Simulation summary

Calculations on Mg2ZnS2Se [I4mm] with OFR2 yield an E_form of -1.2 eV per atom.
With PBEsol, we obtain for MoPt2Co [Cmcm] (using the MoRh2Co cell parameters) a net magnetic moment μ of 0.2 Bohr magnetons per atom.